Simulation summary

1. wurtz-kesterite Cu2ZnSiS4, mobile electrons: HSE06 + spin-orbit coupling peak τ-scaled power factor σS²/τ at room temperature under the constraint abs(S) ≥ 100 μV K⁻¹ 2.4 ×10¹⁰ W/(m K² s)
2. Cs2Li2TiO4 [P-1], mobile electrons: HSE06 + spin-orbit coupling maximum power factor divided by relaxation time at room temperature 3.1 ×10¹⁰ W/(m K² s), maximum power factor divided by relaxation time at 600 K 8.4 ×10¹⁰ W/(m K² s), maximum power factor divided by relaxation time at 900 K 14 ×10¹⁰ W/(m K² s)
3. CaBi6O4(PO4)4 [P-1], p-type carriers: r²SCAN + spin-orbit coupling maximum power factor divided by relaxation time at room temperature 8.2 ×10¹⁰ W/(m K² s), maximum power factor divided by relaxation time at 600 K 8.8 ×10¹⁰ W/(m K² s), maximum power factor divided by relaxation time at 900 K 9.7 ×10¹⁰ W/(m K² s)
4. CaSn(PO4)2 [C2/m], mobile electrons: HSE06 + spin-orbit coupling maximum power factor divided by relaxation time at room temperature 3.4 ×10¹⁰ W/(m K² s), maximum power factor divided by relaxation time at 600 K 9.1 ×10¹⁰ W/(m K² s), maximum power factor divided by relaxation time at 900 K 17 ×10¹⁰ W/(m K² s)